DFT results

GGA-PBE predicts that CoPrO3 (No. 186) (remark: 4f moments left out) has a total magnetic moment per atom of 0.0 μ_B/atom.